amorphous Al2O3 surface with OH at an areal density of 7.2 nm⁻², surface O atom (bonded to H and 2 Al; donating an H bond to O; 3.0 Å below the adsorbate-free surface's top heavy atom) beside reacted F2 (split into 2 × F (on Al)), adsorbed at a surface density of 0.90 × 10¹⁴ per cm² / r2SCAN ΔSCF on r2SCAN+rVV10 geometries (remark: its lab check passed, but had no case like this; one small patch, and a learned potential made the glass; the surface is metastable, as it has a lower form; other products may be lower) / oxygen 1s ionisation energy referred to the adsorbate-free surface's vacuum level after calibration against a single measured line 537.10 eV / ΔBE(O 1s) vs. the substrate peak 1.07 eV / ΔBE_initial(O 1s) vs. substrate peak 0.48 eV / final-state relaxation term in BE(O 1s) − BE(substrate O 1s) 0.59 eV